Q: What does r2SCAN meta-GGA give for RbK3Zn2Pb2 intermetallic [Pm]?
A: The electron density of states mass is 0.81 m_e, the effective density of conduction states at 300 K is 1.8e+19 per cm³, the distance to the next conduction band is 0.14 eV, the hole mass is 0.99 m_e, the hole density of states mass is 1.2 m_e and the effective density of valence states at 300 K is 3.2e+19 per cm³.